First-principles data

r²SCAN-D4/SMD//B3LYP-D4 with no outer waters and a literature proton hydration energy run on dissociation of H3PO2 into H⁺ and H2PO2⁻ in aqueous solution, ligand, in any protonation state: hypophosphite (remark: the same calculation in ωB97M-V/SMD missed its lab check; the method's mean absolute error on like measurements is 3.4 log units) finished: −log Ka at 25 °C = 2.8
ωB97M-V/SMD//B3LYP-D4 with 12 explicit outer waters run on formation of [Al(C2H4NO2)(OH)(H2O)3]⁺(aq) from [Al(C2H5NO2)(OH)(H2O)4]²⁺(aq) with release of H⁺ and H2O into solution, ligand, in any protonation state: glycinate (remark: this method missed its lab check; the method's mean absolute error on like measurements is 1.6 log units) finished: −log Ka at 25 °C = 1.3, standard Gibbs free energy change for the reaction at 25 °C = 7.6 kJ mol⁻¹
ωB97M-V/C-PCM//B3LYP-D4 with no outer waters and a literature proton hydration energy run on aqueous equilibrium C6H20N4²⁺ ⇌ C6H19N4⁺ + H⁺, ligand, in any protonation state: triethylenetetramine (remark: the same calculation in ωB97M-V/SMD missed its lab check) finished: −log Ka at 25 °C = 5.4
ωB97M-V/SMD//B3LYP-D4 with no outer waters and a literature proton hydration energy run on conversion of [SbF2(OH)(H2O)2] to [SbF2(OH)2]⁻ in water by H⁺ dissociation coupled with H2O elimination (remark: this method missed its lab check; the method's mean absolute error on like measurements is 4.1 log units) finished: −log Ka at 25 °C = 2.7, standard Gibbs free energy change for the reaction at 25 °C = 15.3 kJ mol⁻¹